Simulation summary

compound  symmetry  system  functional  lowest optical-branch frequency at the BZ center (negative for an imaginary mode) [cm^-1]
RhCoPtAl3  P4mm  -  PET-OMat-S (machine-learned potential)  90.32
orthorhombic InPd<sub>2</sub>P  Pmn2<sub>1</sub>  -  PET-OMAD-S (machine-learned potential)  75.76
orthorhombic AlGa<sub>2</sub>As<sub>3</sub>  Imm2  +1.5% biaxial strain in the (001) plane  GFN1-xTB (tight binding)  62.82
trigonal ordered In<sub>0.5</sub>Al<sub>0.5</sub>N  P3m1  +2% biaxial strain in the (0001) plane, other dimensions held  PBE  148.4
hexagonal LaScIn<sub>2</sub>O<sub>6</sub>  P-6m2  -  MACE-MPA-0 (machine-learned potential)  -163.4
hexagonal CoRh  P-6m2  +2.4% biaxial strain in the (10-10) plane, other dimensions held  PBEsol  145.4
tetragonal RhIr  P4/mmm  -2.25% biaxial strain in the (001) plane  r2SCAN  167.8
monoclinic NbZr<sub>7</sub>N<sub>8</sub>  C2/m  -  SevenNet-l3i5 (machine-learned potential)  77.37
rhombohedral ordered In<sub>0.5</sub>GaAl<sub>0.5</sub>S<sub>3</sub>  R3  -  MACE-MPA-0 (machine-learned potential)  64.27
trigonal Si<sub>5</sub>Ge<sub>7</sub>  P3  -  LDA  69.77
cinnabar-type HgSe  P3121  +4.5% biaxial strain in the (10-10) plane  PBEsol  20.85
tetragonal lithium indium telluride (LiInTe<sub>2</sub>)  P-4m2  -  PET-OMat-S (machine-learned potential)  41.39